{"compound": "rutile TiO2", "method": "LDA", "relative energy (anatase structure taken as zero) [meV/atom]": 5.81}